Q: What does HSE06 (partly with r2SCAN force constants) + T-matrix and Boltzmann transport give for a substitutional hydrogen impurity at the oxygen site (H(O)) in ZnInGaO4 (zinc indium gallium oxide) (space group No. 160) (ordered crystal model, O site in a 1 Ga/3 Zn coordination shell, defect charge q = +1, N_def = 1×10^20 cm^-3, phonon-electron scattering omitted) (remark: the same calculation in r2SCAN missed its lab check on dopants that give free carriers; the defect's scattering is probably a little low; the real, disordered material conducts heat much less well)?
A: The mean phonon relaxation rate due to defect scattering at 0.5 THz is 0.010 ns⁻¹ and the mean phonon relaxation rate due to defect scattering at 1 THz is 0.21 ns⁻¹.

Q: What does HSE06 (partly with r2SCAN force constants) + T-matrix and Boltzmann transport give for a lithium interstitial defect (Li(i)) in tetragonal rutile SnO2 (N_defect = 1e20 cm^-3, charge state +1, free-carrier scattering omitted) (remark: the same calculation in r2SCAN missed its lab check on dopants that give free carriers; the defect's scattering is probably a little low)?
A: The mean phonon relaxation rate due to defect scattering at 1.5 THz is 0.70 ns⁻¹, the mean phonon relaxation rate due to defect scattering at 2 THz is 2.8 ns⁻¹, the mean phonon relaxation rate due to defect scattering at 3 THz is 28 ns⁻¹, the mean phonon relaxation rate due to defect scattering at 4 THz is 29 ns⁻¹, the mean phonon relaxation rate due to defect scattering at 6 THz is 46 ns⁻¹ and the mean phonon relaxation rate due to defect scattering at 8 THz is 58 ns⁻¹.

Q: What does HSE06 (partly with r2SCAN force constants) + T-matrix and Boltzmann transport give for a nitrogen interstitial defect (N(i)) in 4H-SiC (space group No. 186) (4H, q = -1, without phonon-carrier scattering, n_def = 1×10²⁰ cm⁻³) (remark: the same calculation in r2SCAN missed its lab check on dopants that give free carriers; the defect's scattering is probably a little low; from a small supercell, whose images affect the defect strongly)?
A: The mean phonon relaxation rate due to defect scattering at 2 THz is 1.1 ns⁻¹, the mean phonon relaxation rate due to defect scattering at 3 THz is 14 ns⁻¹, the mean phonon relaxation rate due to defect scattering at 4 THz is 250 ns⁻¹, the mean phonon relaxation rate due to defect scattering at 6 THz is 48 ns⁻¹, the mean phonon relaxation rate due to defect scattering at 8 THz is 110 ns⁻¹ and the mean phonon relaxation rate due to defect scattering at 12 THz is 92 ns⁻¹.

Q: What does PBEsol (partly with r2SCAN force constants) + T-matrix and Boltzmann transport give for Mn on Ga's site in β-Ga2O3 (space group C2/m) (octahedral Ga site, neutral, 4 unpaired electrons, 1e20 defects/cm³) (remark: the same calculation in r2SCAN missed its lab check; leaves out scattering by the defect's spin or reorientation; the longest shear waves are probably too slow)?
A: The mean phonon relaxation rate due to defect scattering at 1 THz is 0.29 ns⁻¹.

Q: What does r2SCAN + T-matrix and Boltzmann transport give for an iron interstitial defect (Fe(i)) in wurtzite ZnO (1 × 10^20 defects per cm^3, each with charge +3 and 5 unpaired electrons, no phonon scattering by free carriers) (remark: this method missed its lab check on dopants that give free carriers; the defect's scattering is probably a little low; leaves out scattering by the defect's spin or reorientation; the longest shear waves are probably too slow)?
A: The mean phonon relaxation rate due to defect scattering at 0.5 THz is 0.31 ns⁻¹ and the mean phonon relaxation rate due to defect scattering at 1 THz is 4.2 ns⁻¹.

Q: What does PBEsol (partly with r2SCAN force constants) + T-matrix and Boltzmann transport give for Ge on Zn's site in zinc-blende ZnSe (space group F-43m) (neutral, 1e20 defects/cm³) (remark: the same calculation in r2SCAN missed its lab check; from a small supercell, whose images affect the defect strongly)?
A: The mean phonon relaxation rate due to defect scattering at 0.5 THz is 0.87 ns⁻¹, the mean phonon relaxation rate due to defect scattering at 1 THz is 130 ns⁻¹, the mean phonon relaxation rate due to defect scattering at 1.5 THz is 65 ns⁻¹, the mean phonon relaxation rate due to defect scattering at 2 THz is 41 ns⁻¹ and the mean phonon relaxation rate due to defect scattering at 3 THz is 14 ns⁻¹.

Task: estimate the r2SCAN + T-matrix and Boltzmann transport result for a substitutional tin impurity at the arsenic site (Sn(As)) in zinc-blende GaAs (space group No. 216) (1 × 10^20 defects per cm^3, each with charge +1 and 2 unpaired electrons, no phonon scattering by free carriers) (remark: this method missed its lab check on dopants that give free carriers; the defect's scattering is probably a little low; leaves out scattering by the defect's spin or reorientation; rough, as its electronic state depends on the k-points; sensitive to a small gap between the defect's levels).
Answer: mean phonon relaxation rate due to defect scattering at 0.5 THz 0.052 ns⁻¹, mean phonon relaxation rate due to defect scattering at 1 THz 1.2 ns⁻¹, mean phonon relaxation rate due to defect scattering at 1.5 THz 14 ns⁻¹, mean phonon relaxation rate due to defect scattering at 2 THz 92 ns⁻¹, mean phonon relaxation rate due to defect scattering at 3 THz 64 ns⁻¹ and mean phonon relaxation rate due to defect scattering at 4 THz 19 ns⁻¹

Q: What does HSE06 (partly with r2SCAN force constants) + T-matrix and Boltzmann transport give for C on Be's site in wurtzite BeO (space group P63mc) (charge -2, C relaxed off the site, like an interstitial beside a vacancy, no free-carrier scattering, 1e20 defects/cm³) (remark: the same calculation in r2SCAN missed its lab check on dopants that give free carriers; the defect's scattering is probably a little low)?
A: The mean phonon relaxation rate due to defect scattering at 3 THz is 5.2 ns⁻¹, the mean phonon relaxation rate due to defect scattering at 4 THz is 29 ns⁻¹, the mean phonon relaxation rate due to defect scattering at 6 THz is 240 ns⁻¹, the mean phonon relaxation rate due to defect scattering at 8 THz is 220 ns⁻¹, the mean phonon relaxation rate due to defect scattering at 12 THz is 200 ns⁻¹ and the mean phonon relaxation rate due to defect scattering at 16 THz is 200 ns⁻¹.